amorphous indium zinc oxide (1:3 In:Zn) with one O replaced by F, mean across sites, E_F at CBM, reservoirs ½F2 and ½O2 by DD-PBE0 (remark: a learned potential made the glass; not checked against measurements; the sites that gave a value needn't be typical; some sites trap no further electrons; some of its traps are shallow in r2SCAN, and may ionise in a larger cell) => formation energy (charge -1) 1.09 eV
pristine RuAl(110), Cl atom (bonded to 2 Ru and Al of the surface) of reacted SiMe3Cl (split into C2H6Si (on Ru), CH3 (on Ru) and Cl (on Al and Ru)), adsorbate coverage of 1.00 per nm² by PBEsol ΔSCF on r²SCAN+rVV10 geometries (remark: not checked against measurements; other products may be lower) => core-level Cl 2p3/2 binding-energy shift (relative to Cl bonded to Si in gaseous SiMe3Cl, after adding the adsorbate-free surface's work function) -1.57 eV
the second intermediate in the aqueous cleavage of the Si-Ge bond of Si(GeH3)(OH)2-GeH3 (a cluster model of SiGe) by OH⁻ with N(CH3)4⁺, 3 further explicit waters, etchant at 1 mol/L, its parts already together, associative path; at this point: with the bond broken and a new group on the center by B3LYP-D4/C-PCM => Si-Ge distance (bond to the leaving group) 4.443 Å
gas-phase dissociative electron attachment e⁻ + SiCl2(SMe) → SiCl2 + SMe⁻ by r²SCAN-D4//ωB97X-D3(BJ) (remark: not checked against measurements) => thermochemical threshold energy at 0 K 0.44 eV
Si2Cl6/m-ZrO2(-111) (clean surface), not dissociated, surface concentration 0.75E14 cm-2 by ωB97M-V//r²SCAN+rVV10 (remark: not checked against measurements; at best metastable, as a reacted form is lower in r2SCAN+rVV10) => adsorption energy (negative if bound) -2.24 eV
the aqueous cleavage of the Si-Si bond of Si(SiH3)2(OH)-SiH3 (a cluster model of silicon) by OH⁻, 1 further explicit water, etchant at 1 mol/L, associative path by LC-ωPBE-D3(BJ)/SMD//B3LYP-D4 (remark: this method missed its lab check; with so few waters the separated reactants lie too high, so the etchant seems too reactive) => Gibbs energy barrier at 25 °C (largest rise from the reactants or any minimum reached first) 59.6 kJ/mol, log10 of the Eyring rate per bond in s⁻¹ (25 °C, 1 mol/L of etchant) 2.4
B1 MgO with 2 substitutional Be on the Mg sublattice per 16-formula-unit supercell, one quasi-random cell, (111) film at -1% biaxial strain, space group P1, pseudocubic axes a ≤ b ≤ c, single domain at 0 K and fixed strain by DFT (LDA) (remark: the same calculation in r2SCAN+rVV10 missed its lab check; r2SCAN+rVV10 misses the rise in permittivity seen in real (Be,Mg)O films) => mean static permittivity 9.79, static permittivity normal to the film 9.47, static permittivity along a 9.50, static permittivity along b 9.56, static permittivity along c 10.3
fluorite CaF2, Na dopant on a Ca site (Na_Ca) by r²SCAN with HSE06 band edges + a polaron self-interaction correction (remark: such peaks were too low in GaN; this method missed its lab check on levels) => emission peak if radiative (electron capture at charge 0) 3.86 eV
HCOOH* → COOH* + H* on Rh(111) precovered with 6.0 CO/nm², 1.01 nm² surface supercell by rev-vdW-DF2 (remark: not checked against measurements) => reaction energy (each species adsorbed separately) -0.37 eV
amorphous In-Ga-Zn oxide (In:Ga:Zn = 1:1:2), In atom (bonded to 5 O at 2.05 to 2.20 Å), defect-free, quenched sample 1 by HSE06 on r²SCAN geometries (remark: such values missed their lab check, which had only other elements; a learned potential made the glass) => quadrupole coupling C_Q of ¹¹⁵In 108 MHz
amorphous Ta2O5, reaction Ta-O + NH3 → Ta-NH2 + H-O of one molecule with one Ta-O bond, at one 2.07 Å bond picked as typical, with the attacked Ta bonded to 6 O, and the leaving O to 3 Ta at angles of 106° and 106° to the bond, at the transition state by r²SCAN+rVV10 (remark: a learned potential made the glass; other bonds change too; the attacked bond doesn't fully break; a higher saddle may lie on the way) => Bader charge of the attacked Ta 2.92 e, Bader charge of the leaving O -1.30 e, Bader charge of the molecule's N -1.48 e, Bader charge of the transferred H 0.60 e
MnCl2(10-14) surface, reaction Mn* + PMe3(g) → Mn(PMe3)* at a top Mn atom (originally bonded to 5 Cl), surface unit cell of 1.58 nm² by RPBE//r²SCAN+rVV10 (remark: not checked against measurements) => reaction energy of the ligand's uptake -0.51 eV
C11b MoSi2 bicrystal with Zn-for-Mo substitution at its (112)[1-10] symmetric tilt boundary, solute coverage of 1.22 nm⁻² by RPBE (remark: not checked against measurements) => segregation energy from the same sort of site in bulk MoSi2 (negative if bound) (most stable site) -1.03 eV
BAs (F-43m), coherent twin boundary on (111), a rotation twin, under 2% compressive biaxial strain in the plane by HSE06 on r²SCAN geometries => step in an electron's potential energy across the fault (going towards the cation face) -0.024 eV
the reaction HCOOH* → HCO* + OH* on Ir(111) precovered with 11.6 F per nm², 1.03 nm² cell by rev-vdW-DF2 (remark: not checked against measurements) => reaction energy (each species adsorbed separately) 0.31 eV
amorphous oxide with a metal composition of In:Ga:Zn = 1:3:6, O atom (neighbours Zn at 1.97 Å (which has 4 O), Zn at 2.01 Å (5 O), Zn at 2.05 Å (5 O), In at 2.10 Å (6 O)), pristine structure from quench run 1 by LAK ΔSCF on r²SCAN geometries (remark: not checked against measurements; a learned potential made the glass) => core-level O 1s binding-energy shift (relative to its element's mean in the defect-free film) -0.38 eV
short-circuited Cu(111)/wurtzite Al0.67Sc0.33N(0001)/Cu(111) capacitor, t_FE = 8 cation layers, ordered alloy (minority-cation zigzag chains), Cu (fcc) strained to the FE, abrupt interfaces, single domain by r²SCAN+rVV10 (remark: not checked against measurements) => out-of-plane electric field in the film (negative if it opposes the polarization) -1.6 MV/cm
a free-standing (10-10) film of 4 cation layers cut from wurtzite (P63mc) AlN, bare by r²SCAN+rVV10 (remark: not checked against measurements) => spacing between cation layers 1 and 2 (counted from the surface, mean of both faces) 2.611 Å, spacing between cation layers 2 and 3 (counted from the surface, mean of both faces) 2.664 Å
gas-phase reaction Hf(CH3)2Cp2 + Si(NH2)4 → Hf(CH3)(NH2)Cp2 + Si(CH3)(NH2)3, second reactant: a molecular model of an amino group; surface modeled: silicon nitride by PBE0-D3(BJ)//ωB97X-D3(BJ) (remark: not checked against measurements; another of the model's groups binds in the highest saddle, which may lie too low) => activation enthalpy at 298 K (from separated reactants, singlet path) 88.7 kJ/mol
amorphous oxide with a metal composition of In:Ga:Zn = 1:2:1, In atom (neighbours O at 2.06, 2.14, 2.15, 2.18, 2.27 and 2.43 Å; nearest metal Zn at 3.11 Å; 4.31 Å from the defect) at an O vacancy (charge +1; the missing O was bonded to 3 Ga; nearest metals Ga at 1.7 Å, Ga at 2.7 Å, Ga at 3.2 Å, Zn at 3.3 Å and Zn at 3.4 Å) by DFT-r2SCAN (remark: not checked against measurements; a learned potential made the glass; this method's Ga and In couplings were 30 to 70% too small in two measured radicals; the isotropic part lacks core polarization; this form is never the stable one in HSE06) => isotropic ¹¹⁵In hyperfine coupling 78.4 MHz, principal ¹¹⁵In hyperfine value (smallest in size) 77.6 MHz, principal ¹¹⁵In hyperfine value (middle in size) 78.3 MHz, principal ¹¹⁵In hyperfine value (largest in size) 79.3 MHz
baddeleyite-type HfO2, Cr dopant on a Hf site (Cr_Hf), charge +1, spin 1/2, about C1 symmetry, nucleus: Hf with 7 O at 2.05 to 2.28 Å, 3.32 Å from the atom with the most spin by DD-PBE0 on HSE06 geometries => net spin on the atom (in its Voronoi cell) 0.003 electrons
bare C54-TiSi2(001) slab, reaction HfCl4 → HfCl3* + Cl* at a full inhibitor layer of acetylacetone (enol) (bound by Hacac → C5H7O2* + H*; 2.6 per nm²), 1.57 nm² surface unit cell by r²SCAN+rVV10 (remark: an unconfirmed saddle; other bonds change too; the inhibitors move aside, over an unknown barrier; the slab has a lower form) => reacting Hf-Cl distance at the transition state 2.67 Å, reacting Hf-Ti distance at the transition state 3.30 Å, reacting Cl-Ti distance at the transition state 2.62 Å
bare Pt(111), Cl atom (in Cl3Hf; bonded to Hf; one of 2 alike) of the adsorbed product of the step HfCl4 → HfCl3* + Cl*, coverage 0.94 per nm² by r²SCAN ΔSCF on r²SCAN+rVV10 geometries (remark: not checked against measurements; the program warned about the relaxation's electronic state; the product may have lower forms) => core-level Cl 2p3/2 binding-energy shift (relative to Cl bonded to Hf in gaseous HfCl4, after adding the adsorbate-free surface's work function) -2.42 eV, initial-state part of the Cl 2p3/2 shift (relative to Cl bonded to Hf in gaseous HfCl4, after adding the adsorbate-free surface's work function) -0.36 eV, final-state (screening) part of the Cl 2p3/2 shift (relative to Cl bonded to Hf in gaseous HfCl4, after adding the adsorbate-free surface's work function) -2.06 eV
cubic Al (No. 225), tensile loading in the [210] direction, uniaxial stress state by DFT-r2SCAN (remark: not checked against measurements) => engineering tensile strain at the peak stress 12.5 %